{"formula": "tetragonal CuMgP(001)", "sg": "P4/nmm", "case": "thickness t = 18.3 Å", "xc": "LDA", "ionization potential (IP) [eV]": 3.25}
{"formula": "Co2PtNiCu4", "sg": "P3m1", "xc": "EAM (force field)", "compression modulus [GPa]": 144}
{"formula": "hexagonal BiCuGeY2", "sg": "P63/mmc", "case": "neutral vacant Cu site, 30 atoms per supercell", "xc": "HISS", "density of electronic states g(E) within roughly 0.4 eV on either side of the Fermi level [states/eV per atom]": 0.115}
{"formula": "monoclinic Ag4Cu3Pt", "sg": "C2/m", "xc": "EAM (force field)", "G_VRH [GPa]": 42.35, "Hill-averaged Young's modulus [GPa]": 114.9, "max. Γ phonon freq. (computed cell) [cm-1]": 226.3, "E_mix (ref. Pt5Cu3 and Ag5Cu3, both R-3m) [meV atom⁻¹]": 125.3, "Hill-averaged Poisson ratio": 0.357, "polycrystalline longitudinal elastic wave velocity vl [km/s]": 4.088}
{"formula": "triclinic Ga5Rh2", "sg": "P-1", "case": "neutral vacant Rh site, 28 atoms per supercell", "xc": "GGA-PBEsol", "density of electronic states g(E) within roughly 0.4 eV on either side of the Fermi level [states/eV per atom]": 0.275}
{"formula": "monoclinic CsKO", "sg": "C2/m", "case": "neutral interstitial K, 36 atoms per supercell", "xc": "HSE", "calculated HOMO-LUMO energy gap ΔEHL [eV]": 0.179, "maximum local spin moment [Bohr magnetons]": 0.020}
{"formula": "KHS", "sg": "R3m", "case": "Sr substituting for K, 1 in 12", "xc": "GGA-PBEsol", "substitutional energy [eV]": 0.27}
{"formula": "LiCl", "sg": "P42/mnm", "case": "(101) surface, 10.1 Å film", "xc": "r2SCAN+D4", "EA [eV]": 1.28}
{"formula": "rhombohedral C3W4", "sg": "R-3m", "xc": "HSE", "density of electronic states g(E) within roughly 0.2 eV on either side of the Fermi level [states/eV per atom]": 0.373}
{"formula": "Li4Mg2Sn2SeS7", "sg": "P1", "xc": "GGA-PBEsol", "hole conductivity effective mass (directional harmonic mean) [m_0]": 0.749, "E_mix (ref. Li2MgSnS4 and Li2MgSnSe4, both Pc) [meV atom⁻¹]": 0.198}
{"formula": "rhombohedral AgF2Ni(11-20)", "sg": "R-3m", "case": "thickness t = 5.8 Å", "xc": "GGA-PBEsol", "surface energy per unit area [J/m^2]": 0.72}
{"formula": "tetragonal CuNiZr4(100)", "sg": "I422", "case": "thickness t = 13.1 Å", "xc": "r²SCAN", "E_vac − EF [eV]": 3.11}
{"formula": "hexagonal Al2BFe6", "sg": "P-62m", "case": "neutral Al-on-Fe antisite (14-fold site), 27 atoms per supercell", "xc": "r2SCAN+rVV10", "density of electronic states g(E) within roughly 0.4 eV on either side of the Fermi level [states/eV per atom]": 0.485, "spin polarisation near the Fermi level [%]": -56.87, "net spin magnetisation per cell [Bohr magnetons]": 40.02, "maximum local spin moment [Bohr magnetons]": 2.642}
{"formula": "hexagonal Rh3Ru(10-10)", "sg": "P63/mmc", "case": "thickness t = 9.3 Å", "xc": "HSE", "remark": "doubtful", "density of electronic states g(E) within roughly 0.2 eV on either side of the Fermi level [states/eV per atom]": 1.149}
{"formula": "orthorhombic Ca5Ge3O", "sg": "Fmmm", "case": "In atom occupying a Ge lattice site (site 3 of 3), 1 out of 12", "xc": "PET-MAD-S 1.6 (machine-learned potential)", "substitutional energy [eV]": 0.56}
{"formula": "Cu2SnCl6", "sg": "R3", "xc": "HSE06+D3", "calculated VBM–CBM gap [eV]": 2.35}
{"formula": "orthorhombic Al2As3Ga5Sb4", "sg": "Imm2", "case": "neutral As-on-Sb antisite (next to 1 Al and 3 Ga), 28-atom simulation cell, with respect to the elemental phases", "xc": "r²SCAN", "formation energy [eV]": -0.48}
{"formula": "tetragonal Al5NiPt2Ru2(110)", "sg": "P4/mmm", "case": "thickness t = 8.6 Å", "xc": "r²SCAN", "surface energy per unit area [J/m^2]": 1.76}
{"formula": "tetragonal Ag4Cu(101)", "sg": "P4/nmm", "case": "thickness t = 11.3 Å", "xc": "AM05", "E_vac − EF [eV]": 4.09}
{"formula": "Ru2AgCu3", "sg": "Amm2", "case": "(010) surface, 7.5 Å film", "xc": "HISS", "E_vac − EF [eV]": 4.46}
{"formula": "hexagonal Ag3In2La", "sg": "P63/mmc", "case": "neutral In-on-Ag antisite (11-fold site), 36-atom simulation cell, with respect to the elemental phases", "xc": "SevenNet-l3i5 (machine-learned potential)", "formation energy [eV]": -0.04}
{"formula": "monoclinic AlIn2N4Sc", "sg": "P2/m", "case": "As atom occupying a N lattice site (next to 2 Al, 3 In and 1 Sc), 1 out of 16", "xc": "r²SCAN", "unit-cell parameter a [Å]": 5.548, "cell length b [Å]": 3.335, "cell parameter along the c axis [Å]": 5.536, "average distance from the dopant site to its 6 nearest neighbors [Å]": 2.522, "ΔV/V (per-atom volumes) [%]": 8.587}
{"formula": "Ag7Cu", "sg": "Fm-3m", "case": "neutral N interstitial, 32-atom cell, from the pure elements", "xc": "HSE", "remark": "doubtful: it includes the strain energy of another functional's geometry", "formation energy [eV]": 3.71}
{"formula": "monoclinic Al3B2GaP6", "sg": "C2", "case": "Ge atom occupying a P lattice site (next to 2 Al and 2 B), 1 out of 18", "xc": "HSE", "calculated HOMO-LUMO energy gap ΔEHL [eV]": 0.429, "net spin magnetisation per cell [Bohr magnetons]": 1, "maximum local spin moment [Bohr magnetons]": 0.153}
{"formula": "tetragonal Cu4Zn3", "sg": "I4/mmm", "xc": "r²SCAN", "density of electronic states g(E) within roughly 0.4 eV on either side of the Fermi level [states/eV per atom]": 0.253}
{"formula": "orthorhombic Ge2HfPTi2Zr3", "sg": "Amm2", "xc": "LAK", "remark": "doubtful: it includes the strain energy of another functional's geometry", "formation energy from the elements [eV/atom]": -0.90}
{"formula": "cubic manganese aluminum", "sg": "Pm-3m", "case": "Sc atom occupying a Mn lattice site, 1 out of 16", "xc": "r²SCAN", "density of electronic states g(E) within roughly 0.4 eV on either side of the Fermi level [states/eV per atom]": 0.627, "spin polarisation near the Fermi level [%]": -19.87, "net spin magnetisation per cell [Bohr magnetons]": 41.79, "maximum local spin moment [Bohr magnetons]": 2.969}
{"formula": "monoclinic Mo5Sc(100)", "sg": "C2/m", "case": "thickness t = 9.6 Å", "xc": "GGA-PBEsol", "density of electronic states g(E) within roughly 0.2 eV on either side of the Fermi level [states/eV per atom]": 1.083}
{"formula": "tetragonal strontium orthogermanate", "sg": "I4/mmm", "case": "neutral interstitial H, 35-atom simulation cell, with respect to the elemental phases", "xc": "PET-OMat-S (machine-learned potential)", "formation energy [eV]": 1.03}
{"formula": "orthorhombic As2La3P(001)", "sg": "Immm", "case": "thickness t = 12.9 Å", "xc": "GGA-PBEsol", "density of electronic states g(E) within roughly 0.2 eV on either side of the Fermi level [states/eV per atom]": 0.252}
{"formula": "orthorhombic MoRu12W3", "sg": "Pmm2", "case": "neutral vacant Ru site (site 2 of 8), 32 atoms per supercell", "xc": "r2SCAN+SOC", "density of electronic states g(E) within roughly 0.4 eV on either side of the Fermi level [states/eV per atom]": 0.948}
{"formula": "monoclinic Hg2Mg4SSe5", "sg": "Cm", "xc": "HSE", "formation energy from the elements [eV/atom]": -1.04}